trigonal BiMgIrO6 [P-31c] / r2SCAN meta-GGA / cell volume per atom 12.0 Å³/atom
Fr2IF [P4/nmm] / r2SCAN+rVV10 / cell volume per atom 43.1 Å³/atom